DFT results

| Crystal | Space group | Theory | Calculated bandgap [eV] |
|---|---|---|---|
| Al3Te2 | R-3m | BEEF-vdW | 0.0 |